| crystal | functional | remark | G_ads (harmonic), 10 Pa, 200 °C [eV] | G_ads (harmonic), 10 Pa, 300 °C [eV] | G_ads (harmonic), 10 Pa, 400 °C [eV] |
|---|---|---|---|---|---|
| c-C(CH2CH3)CH2CH2CHCHCH/Mo(110) | rev-vdW-DF2 | this method missed its lab check on binding energies | -1.35 | -1.04 | -0.74 |